We ran r2SCAN meta-GGA on BaPdPtO6 (P312, #149) and found that its in-plane (ab) hole effective mass is 5.1 m_0.
We ran r2SCAN meta-GGA on Cu8Ge2Si (Immm) and found that its D(EF) is 0.21 per eV per atom.